DFT results

Compound & Functional & Interface separation energy [J/m2] & Shortest interfacial contact distance [angstrom] & Interfacial dipole [eV] \\
\hline
ZrO$_{2}$(100) (P4$_{2}$/nmc)/Ba$_{2}$HfS$_{4}$(001) (I4/mmm), fit 2 & r2SCAN+rVV10 & 0.671 & 2.67 & 0.453 \\
Li$_{3}$TaO$_{4}$(001) (C2/c)/SrZrO$_{3}$(010) (Pnma) & r2SCAN+rVV10 & 2.21 & 2.00 & 0.578 \\